A surface Hf atom (bonded to 6 O, and to N of the adsorbate; 1.0 Å below the adsorbate-free surface's top heavy atom; one of 3 alike) beside the adsorbed product of the step Hf(NEtMe)4 → Hf(NEtMe)3* + NEtMe* on clean ($\bar{1}$11)-oriented monoclinic HfO$_2$ surface (coverage 0.76 per nm²) was studied in r2SCAN+rVV10 (remark: the product may have lower forms), where its shortest bond length Hf-O equals 2.05 Å, its longest bond length Hf-O equals 2.24 Å and its bond length Hf-N (to the adsorbate) equals 2.35 Å.